{"formula": "a-InGaZnO₄ at a low density of 5.53 g/cm³", "case": "Ga atom (bonded to 5 O; 3.78 Å from the defect) at interstitial H (charge -1; as H on metal; nearest metals In at 1.9 Å, In at 2.3 Å, Ga at 3.2 Å, In at 3.2 Å and In at 3.3 Å)", "xc": "DFT (r2SCAN)", "remark": "not checked against measurements; a learned potential made the glass; usually not the lowest form at this charge; without the cell's charged background, about 0.2 eV higher per unit of positive charge; with the core hole its sign may differ", "initial-state Ga 1s binding-energy shift (relative to its element's mean in the defect-free film) [eV]": -0.43, "initial-state Ga 1s binding-energy shift (relative to the same atom without the defect) [eV]": 0.04}